SevenNet-0 (machine-learned potential) predicts that NaGaHfTe4 (Cm) has a lowest optical phonon at the zone centre (negative if imaginary) of 37.28 cm⁻¹.
MACE-MPA-0 (machine-learned potential) gives Hg2Mn2STe3 (Pmmm) a bulk modulus of 49 GPa.